Simulation summary

- Mg2IrSi2 (P4/mbm), (100) surface, 12.4 Å film: DFT-r2SCAN surface energy 1.73 J/m²
- Ba$_3$SiS$_2$O$_3$ (R3m): DFT-HSE06 median energy of the optical transitions 8.752 eV
- MnFe$_4$Pt$_3$Ni$_2$ (C2/m), point defect Co$_{Ni}$, 1 in 6: DFT-PBEsol density of states within about 0.4 eV of the Fermi level 1.065 states/eV per atom, spin polarisation near the Fermi level -6.56 %, net spin moment of the cell 48.65 μB, largest spin moment on one atom 2.940 μB
- Hf$_2$CuGe (100) surface (P2$_1$/m), 9.9 Å film: DFT-r2SCAN work function 3.44 eV
- NaC (Immm), Li substituting for Na, 1 in 16: DFT-r2SCAN substitution energy -0.12 eV
- NpO$_2$ (Fm-3m): DFT-PBEsol net magnetic moment 1.00 μB per atom
- TaW$_2$Al (Immm): HISS (remark: doubtful: it relaxed to a cell whose proportions differ from the given one's by over 8%) density of states within about 0.4 eV of the Fermi level 0.387 states/eV per atom
- Ga6Se5S, neutral Se vacancy (site 4 of 5) in a sheet, 36-atom cell: DFT (LDA) calculated widest gap near the Fermi level 0.814 eV, calculated gap between filled and empty levels 0.814 eV
- Nb2Mo6CN7 (P3m1): DFT-PBEsol density of states within about 0.4 eV of the Fermi level 0.325 states/eV per atom
- MnPdTe$_2$ (R3m), point defect P$_{Te}$ (next to 3 Mn and 1 Pd), 1 in 14: PBEsol+DMFT largest lasting moment of a d shell in the paramagnet 3.839 μB, largest instantaneous moment of a d shell 3.951 μB
- ordered Hg$_{0.5}$Zn$_{0.5}$Se, thin film exposing the (100) face, about 11 Å thick ({10-10} on the underlying hexagonal axes), with Te for the outermost Se: DFT-HSE06 calculated band gap 1.25 eV
- InGa$_5$Se$_2$S$_4$ (Cm): HSE06+D3 calculated band gap 2.15 eV